With DFT-r2SCAN, we obtain for Ga2 Ni1 Tb1 in Cmcm a formation enthalpy of -0.7 eV/atom. Calculations on Cd1 Ga2 Hf1 N4 in P3m1 with DFT-HSE06 yield a formation enthalpy of -0.7 eV/atom. With DFT-PBE, we obtain for RbLu4In5 in P4/mmm a magnetization M of 0.0 μ_B/atom. With r2SCAN, we obtain for WS2 grown in a hydrogen ambient (10^−3.5 bar, 1050 °C, anion share 0.6) with Nb at a doping level of 10^20.32 cm⁻³ and given a post-growth anneal at 600 °C (remark: hydrogen from H2 or its compound with the anion, whichever gives it the lower chemical potential) a log₁₀ of the free-hole density nh in cm⁻³ of 20.32, an acceptor depth of 0.110 eV, a log10 of the solid solubility limit in atoms/cm³ of 20.72 and a supersaturation expressed as a chemical potential difference of -0.272 eV. With r2SCAN+rVV10, we obtain for Ga1 Rh1 Sr1(210) in P213 a surface energy σ of 1.0 J m-2. With DFT-PBE, we obtain for the (11-20) surface of LaSi2 in P6/mmm a workfunction of 3.5 eV. Calculations on Ba2 O6 Sr1 in Immm with r2SCAN+rVV10 yield a formation enthalpy of -2.2 eV/atom. With DFT-r2SCAN, we obtain for La1 Pt1 Si1 in I41md a D_calc of 9.02 g/cc, an energy relative to competing phases of -62 meV per atom, a cohesive energy of 6.00 eV/atom and a total DOS at the Fermi energy of 0.62 per eV per atom. Calculations on N1 O1 W1(100) in P21/c with DFT-r2SCAN yield a surface energy σ of 1.2 J m-2. Calculations on F on the O site in Na1 O2 Y1 in R-3m with the study of a defect in HSE06 (on r2SCAN's structures) yield an EC − ED (HSE06) of 0.13 eV and an ionisation energy of the defect's deepest level with respect to the nearer band edge (HSE06) of 0.13 eV. With r2SCAN+rVV10, we obtain for Na2ThP2 in P-3m1 an atomic volume of 24 Å³/atom. With DFT-r2SCAN, we obtain for B2 Ir2 Ru1 Sr1 in Cmmm an atomic volume of 14 Å³/atom. Calculations on LuPtGa in Pnma with DFT-r2SCAN yield an atomic volume of 19 Å³/atom. Calculations on Al1 As1 Ga1 I1 in Cmcm with r2SCAN+rVV10 yield a D_calc of 4.40 g/cc, an energy relative to competing phases of 122 meV per atom, a cohesive energy of 3.22 eV/atom and a total DOS at the Fermi energy of 0.13 per eV per atom. Calculations on ScOCl in Pmmn with DFT-r2SCAN yield a D_calc of 2.78 g/cc, an energy relative to competing phases of -42 meV per atom and a cohesive energy of 5.99 eV/atom. With r2SCAN+rVV10, we obtain for Y2GeBr2 in R-3m a formation enthalpy of -1.7 eV/atom. With PBEsol against the same mixture, we obtain for H2 K1 O4 V1 in Fdd2 (compare: mixture) a PBEsol energy relative to the mixture of competing phases of 18 meV per atom. Calculations on calcite CaCO3 with evGW0 from r2SCAN yield a minimum direct band gap (evGW0) of 9.57 eV. With DFT-r2SCAN, we obtain for Al1 Mo2 O8 Rb1 in C2/m an atomic volume of 17 Å³/atom. With learned potential, on a structure that it relaxed and DFT didn't, we obtain for Au5 Cd1 Pd1(112) in Cm a CO adsorption energy E_ads by machine-learned force field (MLFF-optimised geometry, not re-optimised with DFT) of -1.03 eV. Calculations on the (011) surface of TaSbO5 in P-1 with DFT-r2SCAN yield a surface energy σ of 1.2 J m-2. With the study of doping limits (r2SCAN, against HSE06's band edges), we obtain for rock salt BaO in Fm-3m a p-type Fermi-level pinning energy above the valence-band maximum of 0.26 eV and an n-type doping limit below the CBM of -0.85 eV. With DFT-r2SCAN, we obtain for F6 Pb1 Zr1 in Cmme a magnetization M of 0.0 μ_B/atom. Calculations on Cu5Zn6S9 in P3m1 with DFT-r2SCAN yield a formation enthalpy of -0.7 eV/atom.